Task: estimate the r²SCAN result for Ir4Ti3HfY2 (C222, No. 21) (+1.6% uniaxial strain along [100], other dimensions held).
Answer: mean nearest-neighbour distance 2.693 Å, shortest center-to-vertex distance in the Hf coordination polyhedron 2.626 Å and first-shell Hf bond distance (max.) 2.626 Å

Q: What does r²SCAN give for Hg3Zn5S8 (P3m1, No. 156) (on the lattice of Cd5Hg3S8)?
A: The mean nearest-neighbour distance is 2.490 Å and the mean Zn-site bond distance (CN = 4) is 2.504 Å.

Q: What does r²SCAN give for Ni3PtSr2 (R-3m, No. 166) (on the lattice of Sr2PtPd3)?
A: The mean nearest-neighbour distance is 2.925 Å and the mean Ni-site bond distance (CN = 6) is 2.774 Å.

Q: What does r²SCAN give for LaAuSi2 (R-3m) (on the lattice of LaRhSi2)?
A: The mean nearest-neighbour distance is 2.630 Å and the mean Au-site bond distance (CN = 6) is 2.514 Å.

Q: What does r²SCAN give for MoSi (P4/nmm, No. 129) (on the lattice of MoAl)?
A: The mean nearest-neighbour distance is 2.617 Å and the mean Si-site bond distance (CN = 14) is 2.872 Å.

Q: What does r²SCAN give for PdTa (P4/nmm, No. 129) (+3% biaxial strain in the (001) plane, other dimensions held)?
A: The mean nearest-neighbour distance is 2.749 Å, the shortest center-to-vertex distance in the Pd coordination polyhedron is 2.749 Å and the first-shell Pd bond distance (max.) is 3.386 Å.

Q: What does HSE06 give for ZnCd2MgSO3 (Pm, No. 6) (+1.6% uniaxial strain along [010], other dimensions held)?
A: The mean nearest-neighbour distance is 2.088 Å, the shortest center-to-vertex distance in the Mg coordination polyhedron is 1.998 Å and the first-shell Mg bond distance (max.) is 2.098 Å.

Q: What does r²SCAN give for In3P2Bi (I-4m2, No. 119) (on the lattice of In3P2Sb)?
A: The mean nearest-neighbour distance is 2.613 Å and the mean Bi-site bond distance (CN = 4) is 2.818 Å.

Q: What does GGA-PBEsol give for Mn2Ni3Co (P2/m, No. 10) (on the lattice of CoNi3Al2)?
A: The mean nearest-neighbour distance is 2.458 Å and the mean Mn-site bond distance (CN = 11) is 2.501 Å.

Task: estimate the r²SCAN result for CuNb3N (Pm-3m, No. 221) (on the lattice of Nb3AuN).
Answer: mean nearest-neighbour distance 2.296 Å and mean Cu-site bond distance (CN = 12) 2.999 Å

Task: estimate the r²SCAN result for Zn2HgSe2Te (Cm) (+2.25% shear strain between [100] and [010]).
Answer: mean nearest-neighbour distance 2.535 Å, shortest center-to-vertex distance in the Se coordination polyhedron 2.458 Å and first-shell Se bond distance (max.) 2.626 Å

Q: What does r²SCAN give for MgSe (P42/mnm) (+1.12% shear strain between [001] and [110])?
A: The mean nearest-neighbour distance is 2.550 Å, the shortest center-to-vertex distance in the Mg coordination polyhedron is 2.549 Å and the first-shell Mg bond distance (max.) is 2.590 Å.